Calculations on the (Cd_Ga–Cd_Ga) defect complex in wurtzite gallium mononitride (charge -1, spin 1/2, about Cs symmetry, nucleus: Ga with 4 N at 1.89 to 1.95 Å, 1.89 Å from the atom with the most spin, mean of 2 alike) with HSE06 (remark: the isotropic part lacks core polarization) yield a principal ⁶⁹Ga hyperfine value (smallest in size) of -80.4 MHz, a principal ⁶⁹Ga hyperfine value (middle in size) of -81.5 MHz and a principal ⁶⁹Ga hyperfine value (largest in size) of -85.3 MHz.